Formula & Symmetry & System & Functional & Remark & Result \\
\hline
gas-phase dissociative ionization e⁻ + TaCl5(PMe3) → TaCl5 + PMe3⁺ + 2 e⁻ & - & - & r²SCAN-D4//ωB97X-D3(BJ) & not checked against measurements & thermodynamic energy threshold E_thr at 0 K 8.88 eV \\
Rh/o-Hf₀.₅Zr₀.₅O₂/Rh stack in short circuit ((001)-oriented Pca2_1 film, (110)-oriented metal) & - & 8 cation planes thick, ordered alloy, fcc Rh strained to fit the film, abrupt single-domain model, polarization counted from cubic fluorite, polarized from bottom to top, with one O vacancy in the outermost layer at the bottom interface, one per 79 Å², neutral cell & r²SCAN+rVV10 & not checked against measurements & distance between the vacant site and its nearest Zr neighbour in the relaxed structure 2.12 Å; distance between the vacant site and its nearest Rh neighbour in the relaxed structure 1.75 Å; distance between the vacant site and its nearest O neighbour in the relaxed structure 2.13 Å; distance between the vacant site and its nearest Hf neighbour in the relaxed structure 2.11 Å \\
amorphous indium-zinc oxide (1:5 In:Zn) & - & O atom (neighbours Zn at 1.91 Å (which has 4 O), Zn at 1.91 Å (4 O), In at 2.07 Å (6 O); H at 2.29 Å; 2.29 Å from the defect) at interstitial H (charge 0; as H on metal; nearest metals Zn at 1.8 Å, In at 2.0 Å, Zn at 2.8 Å, Zn at 2.9 Å and Zn at 3.0 Å) & r2SCAN & a learned potential made the glass; the structure isn't a minimum in HSE06; this form is never the stable one in HSE06 & s-like net spin within the atom's PAW radius 0.005 electrons; n_p↑ − n_p↓ within the atomic PAW sphere 0.117 electrons \\
low-density a-InGaZnO₄ model with ρ = 5.53 g·cm⁻³ & - & O atom (bonded to 3 Ga; 2.68 Å from the defect) at an O vacancy holding one H (charge -1; as H on metal; the missing O was bonded to 1 In, 1 Ga and 2 Zn; nearest metals Ga at 1.9 Å, Zn at 2.0 Å, In at 2.2 Å, Zn at 2.7 Å and Ga at 3.5 Å) & r2SCAN & not checked against measurements; a learned potential made the glass; it may ionize in a larger cell; metals trap two of the electrons, and in HSE06 such forms are almost never as stable as charge +1; without the cell's charged background, about 0.2 eV higher per unit of positive charge; with the core hole its sign may differ & initial-state O 1s binding energy relative to the average for oxygen in the defect-free film 0.46 eV; change in the atom's initial-state O 1s binding energy on introducing the defect -0.02 eV \\
gaseous Ta(OH)4 & - & name: tetrahydroxotantalum & binary-encounter-Bethe (BEB) theory on Hartree-Fock orbitals with an ωB97M-V threshold & not checked against measurements; Hartree-Fock's electronic state may differ from DFT's & total electron ionization cross section at 8 eV 0.136 Å²; total electron ionization cross section at 10 eV 0.388 Å²; total electron ionization cross section at 12 eV 0.602 Å²; total electron ionization cross section at 15 eV 1.24 Å²; total electron ionization cross section at 20 eV 3.34 Å²; total electron ionization cross section at 30 eV 6.79 Å² \\
amorphous HfO₂ with 6.7 OH per 100 Å² of surface & - & reaction O-H* + Hf(OtBu)4 → O-Hf(OtBu)3* + tBuOH (Hf(OtBu)4 = tetrakis(tert-butoxo)hafnium) at a full inhibitor layer of butylphosphonic acid (bound by BuPO3H2 + OH* → PC4H10O3* + H2O; 3.3 per nm²), 1.19 nm² cell, gas at 10 Pa & transition-state theory on rev-vdW-DF2//r²SCAN+rVV10 & not checked against measurements; crowded by its periodic images; from a constrained structure, not a true saddle; one patch of a glass that a learned potential made; other bonds change too; the final products' energy is unknown; with estimated vibrations & log10(net TOF / s⁻¹) at 150 °C, without competing reactions -85.3; log10(net TOF / s⁻¹) at 250 °C, without competing reactions -70.6; log10(net TOF / s⁻¹) at 350 °C, without competing reactions -60.6 \\
β-Si₃N₄(0001) surface with 6.0 NH₂ groups and 6.0 NH groups per nm² & - & etch step (*N)SnF3 + HF(g) + H2O(g) → *NH + H2O(g) + SnF4(g) (HF breaking the last Sn-N back bond, with H2O as the proton's relay; once the site has reacted with 2 HF; Sn in place of the reacting Si atom; the site also has a dative bond to *NH; the site also has a dative bond to *NH2), 1.50 nm² cell & rev-vdW-DF2//r²SCAN+rVV10 & not checked against measurements & coadsorption energy E_coads of both reactant molecules (negative = bound) -1.22 eV; ΣE(isolated products) − ΣE(isolated reactants) 1.14 eV; overall reaction energy at the best site identified (reactants and products both separated) 1.01 eV; energy of the adsorbed products relative to the separated reactants -1.55 eV; energy to remove the two co-adsorbed product molecules to the gas phase 2.69 eV \\
isolated Te⁰–W⁰ atom pair & - & lowest electronic state found, relative to the separate atoms & scalar-relativistic MP2 & not checked against measurements; lacks spin-orbit coupling, which matters here & interaction potential at an internuclear distance of 1.1 Å 193.1 eV; interaction potential at an internuclear distance of 1.2 Å 125.9 eV; interaction potential at an internuclear distance of 1.3 Å 82.81 eV; interaction potential at an internuclear distance of 1.4 Å 55.17 eV; interaction potential at an internuclear distance of 1.5 Å 35.73 eV; interaction potential at an internuclear distance of 1.6 Å 21.76 eV \\
gas-phase reaction Hf(CH3O)3Cp + B(OH)(OSiH3)2 → Hf(OB(OSiH3)2)(CH3O)3 + CpH & - & second reactant: a molecular model of boron's hydroxyl; surface modeled: silica & ωB97X-D3(BJ) & another of the model's groups binds in the highest saddle, which may lie too low & entropy of the singlet transition state relative to the separated reactants at 298 K and 1 bar -209.5 J/(mol K); zero-point vibrational energy contribution to the enthalpy of activation from separated reactants along the singlet path -12.5 kJ/mol \\
wurtzite AlN & P6₃mc & hafnium dopant on an aluminum site (Hf_{Al}), in the growth that favours it most, with chemical potentials relative to the elements of -2.24 eV for Hf and -1.66 eV for Al & r²SCAN with HSE06 band edges & not checked against measurements & formation energy at the VBM for charge state +1 -1.64 eV; formation energy at the VBM for charge state -1 9.07 eV; formation energy at the VBM for charge state -2 14.73 eV; energy of defect formation with the Fermi level at the gap centre 1.15 eV \\
cubic RuSi & Pm-3m & oxygen interstitial (Oᵢ) & PBEsol + defect scattering theory & not checked against measurements; may not be converged with the cell's size & specific residual resistivity (dilute limit) 12.3 μΩ cm per at.% \\
amorphous Al2O3 with 7.2 OH per nm² & - & reaction C6H5O* + H* → phenol at a full inhibitor layer of phenol (bound by phenol + OH* → C6H5O* + H2O; 3.6 per nm²), 1.11 nm² cell & transition-state theory on r²SCAN+rVV10 & this method missed its lab check on layers' densities and losses; one patch of a glass that a learned potential made; the loss may only thin the layer; the slab has a lower form & log10(net TOF / s⁻¹) at 150 °C, without competing reactions 4.7; log10(net TOF / s⁻¹) at 250 °C, without competing reactions 7.2; log10(net TOF / s⁻¹) at 350 °C, without competing reactions 8.6; log10(net TOF / s⁻¹) at 450 °C, without competing reactions 9.3 \\